Simulation summary

formula, symmetry, functional, result
Ti4C3As, "P63/mmc, hexagonal", r²SCAN, unscreened plasma frequency 3.33 eV; Fermi velocity v_F (rms) 3.28 ×10⁵ m/s; electrical resistivity times electron MFP 16.3 ×10⁻¹⁶ Ω m²; lowest Drude plasma frequency 3.29 eV; Drude plasma energy (maximum over directions) 3.35 eV; electrical resistivity times electron mean free path (ρ·λ) for transport along the best axis 15.9 ×10⁻¹⁶ Ω m²
La4Ni2Sn5, "C2/m, monoclinic", r²SCAN, ε_2^inter(3 eV) 14; ε_2^inter(5 eV) 7.9
Ca5Sb3O, "I4/mcm, tetragonal", r2SCAN+rVV10, unscreened plasma frequency 2.20 eV; Fermi velocity v_F (rms) 3.97 ×10⁵ m/s; electrical resistivity times electron MFP 44.0 ×10⁻¹⁶ Ω m²; lowest Drude plasma frequency 0.21 eV; Drude plasma energy (maximum over directions) 2.69 eV; electrical resistivity times electron mean free path (ρ·λ) for transport along the best axis 29.5 ×10⁻¹⁶ Ω m²
GeSi7, "P-43m, cubic", r²SCAN, V/N 20.4 Å^3/atom
C26H22N4O6, "P-1, triclinic", r2SCAN+rVV10 shifted to the HSE06 gap, zero-frequency electronic refractive index 1.83; ε_inf 3.36; real refractive index (589 nm) 1.90; static electronic birefringence 0.364; birefringence (λ = 589 nm) 0.429; absorption threshold for vertical transitions at α = 1 μm⁻¹ 2.69 eV
Sc4Ru2Sn5, "P2/m, monoclinic", r²SCAN, PDOS(E_F) of scandium 3d orbitals per eV per atom of Sc 0.52; PDOS(E_F) of ruthenium 4d orbitals per eV per atom of Ru 0.53; PDOS(E_F) of tin 5s orbitals per eV per atom of Sn 0.061; PDOS(E_F) of tin 5p orbitals per eV per atom of Sn 0.32
Ni2IrSn, "P4/mmm, tetragonal", r²SCAN, ε_2^inter(0.5 eV) 48; ε_2^inter(0.75 eV) 53; ε_2^inter(1 eV) 54; ε_2^inter(1.25 eV) 35; ε_2^inter(1.5 eV) 30; ε_2^inter(2 eV) 27
RbKMg2Sb2, "P4mm, tetragonal", r2SCAN with spin–orbit coupling, spin-orbit-induced spin splitting in the valence band 0.00 meV; energy separation of the spin-split conduction bands 0.00 meV